Within DFT-r2SCAN, the (331) La2Pt2O7 surface (Fd-3m, #227) (remark: may be polar) is found to have a surface energy of 1.33 J/m2.